Computed values

4H-SiC (space group P63mc), F on C's site next to P on C's site by DFT-r2SCAN (remark: at or just beyond a band edge in HSE06) => E(-1/0) - E_VBM 2.69 eV
Ti8O15 (space group P-1), (001) surface, ending in O over Ti2O by r²SCAN+U => isotropic surface stress f (tensile positive) 1.5 N/m
WSeS (space group P-6m2), V on W's site, site 1a at 0 0 0, in the growth that favours it most by r²SCAN+rVV10 with HSE06 band edges (remark: further charges may be stable) => formation energy with the Fermi level at midgap -0.06 eV
O8P2W (space group C2/m), Cl_O, Wyckoff position 4i (0.01, 0, 0.76), at the chemical potential limit that most favours the defect by r²SCAN+rVV10 with HSE06 band edges (remark: further charges may be stable) => formation energy with the Fermi level at midgap -0.57 eV
CaFe2O4-type CaCo2O4, La_Ca by DFT-HSE06 (remark: further charges may be stable) => E(0/+1) - E_VBM 2.33 eV, E_CBM - E(0/+1) 1.23 eV
NbMn2 (space group P63/mmc), (0001) surface, ending in half a plane of Mn over Nb by DFT-r2SCAN => isotropic surface stress f (tensile positive) -0.6 N/m
YF3 (space group Pnma), Sn migration by the interstitial mechanism, orthorhombic, charge +4 by DFT-r2SCAN => [0 1 0] migration barrier 1.31 eV, upper limit on E_mig for 3D diffusion 1.88 eV
As2Ru3Ti2 (space group R3m), self-localized hole by DFT-r2SCAN (remark: no self-trapped carrier was found) => polaron self-trapping energy 0.00 eV
CuAu-ordered copper indium disulfide, Vac_S×, μ_S at the S-rich limit by DFT-r2SCAN => unrelaxed defect formation energy 3.40 eV, net magnetic moment change Δμ 0.0 μ_B
PPrS4(101) surface (space group I41/acd), top layer 3 S, then 2 S, from the bulk band edges by DFT-HSE06 (remark: 4f levels left out) => CBM depth below vacuum 3.2 eV
Ba3Sn2 (space group P43212), C on Sn's site by r²SCAN with HSE06 band edges => number of singly occupied orbitals in the +1 charge state 1, number of singly occupied orbitals in the 0 charge state 0.00, number of singly occupied orbitals in the -1 charge state 1
B12MgSi2 (space group Pnma), In_Si, on the 4c site with fractional coordinates (0.08, 0.25, 0.87) by r²SCAN with HSE06 band edges (remark: further charges may be stable) => number of singly occupied orbitals in the 0 charge state 1, number of singly occupied orbitals in the -1 charge state 0.00
ordered Hf0.5Zr0.5O2 (space group Pc), nearest-neighbor La_Hf–Mg_Hf pair, compositionally ordered alloy by DFT-HSE06 (remark: the host may rearrange around La_Hf–Mg_Hf(+1)) => E(0/+1) - E_VBM 0.57 eV, E_CBM - E(0/+1) 5.01 eV
Gd0.5Lu1.5O3 (space group Ia-3), randomly mixed alloy by DFT-HSE06 => calculated band gap 5.3 eV
Ag2BGaSe4 (space group I-4), Vac_Ag, growth environment most conducive to this defect, lattice site 2c (0, 0.5, 0.25) by r²SCAN with HSE06 band edges => defect formation energy ΔH_D,q (q = 0, E_F = E_V) 0.76 eV, defect formation energy ΔH_D,q (q = -1, E_F = E_V) 0.81 eV
In2P4SnZn (space group I-42m), Vac_In, under the most favorable growth conditions for the defect by r²SCAN with HSE06 band edges => defect formation energy ΔH_D,q (q = +3, E_F = E_V) 1.47 eV, defect formation energy ΔH_D,q (q = +2, E_F = E_V) 1.49 eV, defect formation energy ΔH_D,q (q = +1, E_F = E_V) 1.47 eV, defect formation energy ΔH_D,q (q = 0, E_F = E_V) 2.58 eV, defect formation energy ΔH_D,q (q = -2, E_F = E_V) 4.95 eV, defect formation energy ΔH_D,q (q = -3, E_F = E_V) 6.05 eV